DFT results

Calculations on NbSiAs(100) surface [#129] (8.7 Å film) with PET-MAD-S 1.6 (machine-learned potential) yield a specific surface energy of 2.03 J/m^2.